{"compound": "solid Mg(C12H27N2Si)2 (C12H27N2Si has SMILES CC(C)(C)[N-][Si](C)(C)CN1CCCCC1)", "system": "molecular crystal, space group P21/c, 4 formula units per primitive cell", "method": "rev-vdW-DF2", "mean Mg-N bond length [Å]": 2.139, "shortest intermolecular H-H contact [Å]": 2.12, "shortest intermolecular C-H contact [Å]": 2.83, "shortest intermolecular C-C contact [Å]": 3.70}